| Crystal | Space group | System | Method | Maximum first-shell H–neighbour separation r_max [Å] | Volume change [%] |
|---|---|---|---|---|---|
| C₆H₄F₈N₂O₆ | No. 2 | P = 2 GPa | HSE06+D3 | 1.090 | -10.76 |